[DFT (PBEsol)] (Ga, F)-codoped Hf0.5Zr0.5O2 in the antipolar Pbca structure (6.25% cation and 3.12% anion substitution, respectively), 0 GPa, Hf15Zr15Ga2O62F2 quasirandom supercell, single configuration (remark: not checked against measurements): shortest edge of the pseudocubic cell = 4.993 Å, middle edge of the pseudocubic cell = 5.058 Å, longest edge of the pseudocubic cell = 5.222 Å
[r2SCAN+rVV10] monoclinic ZrO2 (P21/c) alloyed with Y and Ta at 6.25% and 6.25% of the metal sites, respectively, coherent with the (001) plane of the polar phase at +2% biaxial strain, in its own most stable orientation, one SQS supercell (Zr28Y2Ta2O64): effective coordination number of O = 3.4, mean bond length of O = 2.139 Å
[HSE06-D3//r2SCAN+rVV10] ZrCp(NMe2)3 adsorbed on Si(100)-(2×1), with one OH and one H on each dimer, and every OH on the same side of the row, coverage 0.85 per nm², reacted: ZrC11H24N3 (with H from the surface, on O) (remark: not checked against measurements; other products may be lower): reactive adsorption energy from the gas (negative if exothermic) = -2.53 eV
[TASK on r2SCAN geometries] Ge (Fd-3m) with C on 0.781% of the Ge sites (3.4×10²⁰ cm⁻³), periodic array of neutral dopants, at the undoped r2SCAN lattice, no spin-orbit coupling, conduction band edge taken at L (remark: not checked against measurements): shift on doping of the lowest level into which the conduction band edge splits = -0.522 eV, spectral weight of the lowest level into which the conduction band edge splits = 7 %, shift on doping of the second-lowest level into which the conduction band edge splits = -0.030 eV, spectral weight of the second-lowest level into which the conduction band edge splits = 83 %
[rev-vdW-DF2 on r2SCAN+rVV10 geometries] isolated Rh atom on suspended single-layer h-BN containing a V_B, strained 2% biaxially in tension (remark: the same calculation in r2SCAN+rVV10 missed its lab check): binding energy (at its deepest site, against the free atom, positive if bound) = 9.01 eV, energy relative to the free atom (at the transition state for passing through) = -6.96 eV, energy relative to an adatom on the pristine sheet (at its deepest site) = -7.54 eV, energy relative to an adatom on the pristine sheet (at the transition state for passing through) = -5.49 eV
[RPBE on rescaled r2SCAN geometries] nickel disilicide (NiSi2) in Fm-3m, free-standing (111) slab, 1.24 nm thick,, 12-atomic-layer slab, both surfaces Si-terminated, unrelaxed spacing of 0.78 Å to the subsurface Ni layer, ordered O adlayer (8 atoms/nm²) on the top surface, T = 300 K, transport along [10-1] (remark: not checked against measurements): ballistic conductance per width = 7.27 G₀/nm, ballistic conductance per cross-sectional area = 0.446 ×10¹⁵ S/m², ratio to the bulk's ballistic conductance per area = 0.749, ratio to the bulk's conductivity (at the same constant relaxation time) = 0.524, ratio to the clean film's ballistic conductance (along the same crystal direction) = 0.826
[DFT (PBEsol)] wurtzite AlN with Sc on 8.33% of the cation sites, (0001) film at -2% biaxial strain, one quasi-random Al44Sc4N48 cell (remark: not checked against measurements): lattice constant a = 3.087 Å, lattice constant c = 5.065 Å
[ωB97M-V//ωB97X-D3(BJ)] the gas-phase dissociative electron attachment e⁻ + HfCl3(OPh) → HfCl2(OPh)⁻ + Cl (remark: not checked against measurements): thermochemical threshold energy at 0 K = 4.09 eV
[ωB97M-V/SMD//B3LYP-D4] the aqueous cleavage of the Si-C bond of Si(NH2)3-CH2SiH3 (a cluster model of SiCN) by water, 3 further explicit waters, in pure water, associative path (remark: this method missed its lab check): electronic energy of the reactant complex relative to the separated reactants = -42.3 kJ/mol, electronic energy of the first transition state relative to the separated reactants (Si-O forms) = 25.8 kJ/mol, electronic energy of the first intermediate relative to the separated reactants (adduct) = -67.3 kJ/mol, electronic energy of the second transition state relative to the separated reactants (Si-O forms and 2 H transfers) = 8.3 kJ/mol, electronic energy of the second intermediate relative to the separated reactants (adduct) = -63.6 kJ/mol, electronic energy of the third transition state relative to the separated reactants (Si-C breaks and H transfer) = 41.8 kJ/mol
[one-shot HSE06 on r2SCAN+rVV10 orbitals and geometries] β-Ga2O3 film (C2/m phase, (-201) orientation, free-standing, 2 cation layers), indexed with a = 12.2 Å, b = 3.0 Å, c = 5.8 Å, no adsorbates (remark: not checked against measurements; the film left that phase as it relaxed, and what it became depends on the search): excess energy per surface area (mean of both faces, relative to the crystal) = 0.682 J/m², energy relative to the bulk β (C2/m) phase = 477.5 meV per cation
[HSE06 on r2SCAN geometries] amorphous InGaZnO_x (In/Ga/Zn molar ratio 2/2/1), O atom (bonded to 1 In and 2 Ga at 1.84 to 2.34 Å), defect-free, melt-quenched sample 1 (remark: such values missed their lab check; a learned potential made the glass): quadrupole coupling C_Q of ¹⁷O = 4.68 MHz
[HSE06 hybrid DFT] lithium- and phosphorus-codoped wurtzite GaN, with 4.17% and 4.17% of cation sites occupied, respectively, 0 GPa, Ga44Li2P2N48 quasirandom supercell, single configuration (remark: not checked against measurements): longitudinal sound speed along c at open circuit = 8.11 km/s
[RPBE on rescaled r2SCAN geometries] AlIr in Pm-3m, V_Al–Cl complex, Cl coordinated by 8 Ir and 6 Al, vacancy formation energy included, Cl from HCl releasing H2, removed Al referenced to elemental Al (remark: not checked against measurements; the real crystal is probably full of vacancies, unlike this ideal one): solution energy (without zero-point energy) = 6.31 eV, solution energy (with zero-point energy from r2SCAN) = 6.30 eV
[LAK on r2SCAN geometries] amorphous InGaZnO_x (In/Ga/Zn molar ratio 2/1/1), O atom (bonded to 3 In and 1 Zn at 1.97 to 2.48 Å), defect-free, melt-quenched sample 4 (remark: such values missed their lab check; a learned potential made the glass): quadrupole coupling C_Q of ¹⁷O = -2.42 MHz
[PBE0-D3(BJ)//ωB97X-D3(BJ)] gaseous Ru(O2CH)2⁺, quartet, cation of: bis(formato)ruthenium: electronic energy of the doublet relative to the quartet = 0.29 eV
[ωB97M-V/C-PCM//B3LYP-D4 with no outer waters] formation of [Pt(C2H3N3)(OH)(H2O)2]⁺ from [Pt(H2O)4]²⁺ and C2H2N3⁻ with release of H2O in aqueous solution, ligand, in any protonation state: 1,2,4-triazole (remark: the same calculation in ωB97M-V/SMD missed its lab check): log10 of the binding constant at 25 °C = 34.4